First-principles data

We ran r²SCAN+rVV10 on K2AuSbCl6 in #1 and found that its E_form is -1.39 eV atom⁻¹.